First-principles data

At the r2SCAN level, Co2Zn [I4/mmm] shows a Co local moment of 1.77 Bohr magnetons and a Zn local moment of -0.06 Bohr magnetons.
At the r2SCAN+U level, Rb₂KNpF₆ [P2₁/c] shows a Np local moment of 3.44 Bohr magnetons.
According to r2SCAN, Y₂MnIr₃ [R-3m] has an Y local moment of -0.10 Bohr magnetons and a Mn local moment of 3.41 Bohr magnetons.
According to r2SCAN+U, K₂UBr₄Cl₂ [C2/m] has a U local moment of 1.89 Bohr magnetons.